We ran DFT (r2SCAN) on VMo2S4 in C2/m and found that its shear elastic modulus is 70 GPa and its E-modulus is 170 GPa.

We ran DFT (r2SCAN) on V3SnSb2 in P21/m and found that its shear elastic modulus is 42 GPa and its E-modulus is 109 GPa.